First-principles data

Ag3VO4 in I-42m by r2SCAN → largest principal effective mass of holes 2.79 m₀, splitting between the top two valence bands at the VBM 0.75 eV, smallest separation ΔE_min to the next band for near-edge hole states 0.44 eV, absolute VBM offset between spin channels 0.00 eV